PET-OMAD-S (machine-learned potential) run on Zn7Al (space group Fm-3m), aluminum-site mercury, 1 in every 4 substituted finished: energy of substitution = 0.29 eV
SevenNet-0 (machine-learned potential) run on NbAu2 (space group P6/mmm), Bi substituting for Nb, 1 in 9 finished: energy of substitution = 1.55 eV
PBEsol run on Ga5Al3P6As2 (space group Cm), Zn substituting for Al (next to 3 As and 1 P), 1 in 6 finished: energy of substitution = 1.12 eV
PBEsol run on Pb2SeTe (space group R3m), selenium-site arsenic, 1 in every 7 substituted (remark: doubtful) finished: energy of substitution = 1.46 eV
r2SCAN run on TiPt4Se5Te5 (space group P3m1), tellurium-site bromine (site 2 of 5), 1 in every 15 substituted (remark: doubtful: it includes the strain energy of another functional's geometry) finished: energy of substitution = 0.28 eV
PBEsol run on L12 VCo3, vanadium-site aluminum, 1 in every 8 substituted finished: energy of substitution = -0.05 eV
BEEF-vdW run on CrIr3 (space group Pm-3m), Ta substituting for Ir, 1 in 24 (remark: doubtful: it includes the strain energy of another functional's geometry) finished: energy of substitution = -0.36 eV
BEEF-vdW run on chalcopyrite CuGaTe2, tellurium-site tin, 1 in every 16 substituted (remark: doubtful: it includes the strain energy of another functional's geometry) finished: energy of substitution = 1.28 eV
SevenNet-0 (machine-learned potential) run on Ru2GaB (space group P2_1/m), gallium-site silicon, 1 in every 8 substituted finished: energy of substitution = -0.51 eV
LDA run on half-Heusler UNiSn, nickel-site copper, 1 in every 8 substituted finished: energy of substitution = 0.87 eV
HSE06 run on RuCo5Al6 (space group C2/m), Ir substituting for Co (site 1 of 3), 1 in 15 finished: energy of substitution = -1.43 eV
HSE06 run on tetragonal VIr, vanadium-site gold, 1 in every 16 substituted finished: energy of substitution = 1.78 eV
LDA run on TaS2H (space group R3m), sulfur-site phosphorus (site 1 of 2), 1 in every 14 substituted (remark: doubtful: it includes the strain energy of another functional's geometry) finished: energy of substitution = 2.43 eV
r2SCAN run on Zr4CoAg (space group P4/mcc), Hf substituting for Zr, 1 in 16 finished: energy of substitution = 0.01 eV
PBEsol run on InGaS2 (space group I4/mcm), gallium-site silicon, 1 in every 8 substituted finished: energy of substitution = 0.34 eV
PBEsol+D3 run on Ge13Si (space group R3), germanium-site tin (site 5 of 5), 1 in every 52 substituted (remark: doubtful: it includes the strain energy of another functional's geometry) finished: energy of substitution = 0.24 eV